calcium rhodium gallium silicide CaRh2GaSi in #107, (100) surface, 8.2 Å thick film by MS0 (remark: doubtful: it includes the strain energy of another functional's geometry) -> surface energy 1.76 J/m2